{"formula": "Mg3 O5 Sr2", "sg": "Cmcm, No. 63", "xc": "r2SCAN", "computed direct band gap [eV]": 3.51}
{"formula": "La2 Te5 Yb2", "sg": "P-4m2, No. 115", "xc": "r²SCAN+rVV10", "remark": "the magnetic order is undecided", "net magnetic moment μ [Bohr magnetons per atom]": 0.03}